First-principles data

Q: What does transition-state theory on HSE06-D3(BJ)//r²SCAN+rVV10 give for the reaction AsH3(g) → AsH2* + H* (dissociative adsorption) at two bonded surface atoms (bare Si and bare Si) on Si(110) surface with its remaining dangling bonds terminated by H (1.25 nm² cell) (remark: r2SCAN+rVV10 missed its lab check on barriers)?
A: The log₁₀ of the rate of crossing the barrier from the gas, per free site, in s⁻¹, at p = 1 Torr and T = 1000 °C is 4.5, the log10 of the surface reaction rate constant in s⁻¹, starting from the adsorbed state, at 400 °C is 9.7, the log10 of the surface reaction rate constant in s⁻¹, starting from the adsorbed state, at 600 °C is 10.5, the log10 of the surface reaction rate constant in s⁻¹, starting from the adsorbed state, at 800 °C is 11.0 and the log10 of the surface reaction rate constant in s⁻¹, starting from the adsorbed state, at 1000 °C is 11.3.

Q: What does transition-state theory on ωB97M-V//r²SCAN+rVV10 with a CCSD(T) cluster correction give for the etch step (*O)Si(CH3)3 + COF2(g) → (*O)SiF(CH3)2 + CH3(COF)(g) (COF2 replacing CH3) on trimethylsilylated α-cristobalite SiO2(101) with 2.4 OSiMe3 and 2.4 OH per nm² (1.63 nm² cell) (remark: r2SCAN+rVV10 missed its lab check on barriers; the saddle may be that of another motion)?
A: The log10 of the rate per vacant site in s⁻¹ for barrier crossing from the gas phase, 1 Torr and 25 °C is -26.4, the log10 of the rate per vacant site in s⁻¹ for barrier crossing from the gas phase, 1 Torr and 250 °C is -15.0, the log10 of the rate per vacant site in s⁻¹ for barrier crossing from the gas phase, 1 Torr and 600 °C is -8.7, the log10 of the surface reaction rate constant in s⁻¹ at 25 °C, from the adsorbed state is -21.1, the log10 of the surface reaction rate constant in s⁻¹ at 250 °C, from the adsorbed state is -7.5 and the log10 of the surface reaction rate constant in s⁻¹ at 600 °C, from the adsorbed state is -0.3.